{"formula": "amorphous SiO2 with 4.1 OH per nm²", "case": "MoO2Cl2 adsorbed on a full inhibitor layer of acetylacetone (enol) (bound by Hacac → C5H7O2* + H*; 0.7 per nm²), 1.45 nm² cell", "xc": "r2SCAN+rVV10", "remark": "one patch of a glass that a learned potential made; the slab has a lower form", "shortest O–H distance between the molecule and the surface (O in the molecule, H in the surface) [Å]": 1.96, "Δz of the precursor's Mo from the undisturbed layer's top heavy atom, positive above it [Å]": -2.4, "net Bader charge of the adsorbed molecule [e]": 0.00}